Computed values

Compound, Space group, Theory, Remark, Result
Pb4CdSe2Te3, "R3m, #160", PET-OMat-S (machine-learned potential), -, heat of formation -0.34 eV per atom
Rh2MnGa, "Fm-3m, #225", DFT-PBEsol, -, mean atomic volume 13.4 Å³ per atom
Hf2TiRu, "P4/mmm, #123", MACE-MPA-0 (machine-learned potential), without LO-TO splitting, highest optical phonon frequency at Γ 208 cm^-1
Ga2AlB2As5, "P1, #1", DFT (r2SCAN), -, directionally averaged hole effective mass (harmonic mean) 0.205 m_e; total energy minus that of the Cm configuration in which 42% of pairs are unlike -2.669 meV per atom